DFT results

MS2 run on tin(IV) sulfide, 2D sheet, two layers, turned 180°, S over Sn finished: ionization potential (IP) = 7.01 eV
DFT-LDA run on tin(IV) selenide, 2D sheet, two layers, parallel, Se over Sn finished: ionization potential (IP) = 6.08 eV
DFT-LDA run on tungsten telluride, 2D sheet, two layers, turned 180°, Te over W finished: ionization potential (IP) = 4.91 eV
DFT-LDA run on tungsten diselenide, 2D sheet, two layers, parallel, Se over W (remark: doubtful) finished: ionization potential (IP) = 5.31 eV
r2SCAN meta-GGA run on tungsten disulphide, 2D sheet, two layers, turned 180°, S over W finished: ionization potential (IP) = 5.52 eV
SCAN run on BSb, sheet, two layers, parallel, Sb over B (remark: doubtful) finished: ionization potential (IP) = 4.71 eV
HSE06 hybrid DFT run on PtSSe, sheet, two layers, turned 180°, Se over Se (remark: doubtful) finished: ionization potential (IP) = 6.40 eV
PBE+D3(BJ) run on indium monosulfide, 2D sheet, two layers, turned 180°, S over S finished: ionization potential (IP) = 6.20 eV
TPSS run on Bi2Se3, sheet, two layers, turned 180°, Se over Bi finished: ionization potential (IP) = 5.64 eV
HSE06 hybrid DFT run on gallium(II) selenide, 2D sheet, two layers, parallel, Se over Se finished: ionization potential (IP) = 6.07 eV
PBE+D3(BJ) run on In2SeS, sheet, two layers, parallel, S over Se (remark: doubtful) finished: ionization potential (IP) = 5.71 eV
HSE06@PBE run on Sb₂SeTe₂, 2D sheet, two layers, turned 180°, Te over Sb (remark: doubtful) finished: ionization potential (IP) = 5.32 eV
HSE06@PBE run on bismuth trisulfide, 2D sheet, two layers, parallel, S over Bi finished: ionization potential (IP) = 6.57 eV
PBE0@PBE run on BiSbSe₂Te, 2D sheet, two layers, turned 180°, Se over Te (remark: doubtful) finished: ionization potential (IP) = 5.76 eV
LAK run on MoS2, sheet, two layers, turned 180°, S over S finished: ionization potential (IP) = 5.89 eV
HSE06 hybrid DFT run on In2TeSe, sheet, two layers, turned 180°, Se over In (remark: doubtful) finished: ionization potential (IP) = 5.51 eV
PBE+D3(BJ) run on MgI2, sheet finished: ionization potential (IP) = 6.34 eV
optB86b-vdW run on molybdenum ditelluride, 2D sheet, two layers, turned 180°, Te over Te finished: ionization potential (IP) = 5.06 eV
PBE0@PBE run on antimony(III) selenide, 2D sheet, two layers, parallel, Se over Sb finished: ionization potential (IP) = 5.47 eV
rev-vdW-DF2 run on lead dibromide, 2D sheet, two layers, parallel, Br over Pb finished: ionization potential (IP) = 7.11 eV
PBE+D3(BJ) run on WSSe, sheet, two layers, turned 180°, S over W (remark: doubtful) finished: ionization potential (IP) = 4.31 eV
PBE+D3(BJ) run on MoSSe, 2D sheet, two layers, turned 180°, S over Mo (remark: doubtful) finished: ionization potential (IP) = 4.46 eV
HSE06@PBE run on platinum(IV) sulfide, 2D sheet, two layers, parallel, S over S finished: ionization potential (IP) = 6.60 eV
PBE+D3 run on indium monotelluride, 2D sheet, two layers, turned 180°, Te over a hollow finished: ionization potential (IP) = 4.96 eV